Calculated properties

MnTi3 [Immm], under 1.5 GPa pressure by HSE06 => N(E) within ~0.2 eV of EF 0.443 states/eV per atom, average vF 4.265 10⁵ m/s